DFT results

We ran HSE06 on GaGeSi6 (space group R3) and found that its average DOS within approximately ±0.2 eV of the Fermi level is 0.154 states/eV per atom.

When cesium dibromoiodate(I) (space group R-3m, rhombohedral) is calculated with HSE06 (remark: without LO-TO splitting), the highest-frequency Γ mode without LO–TO splitting is 167 cm^-1.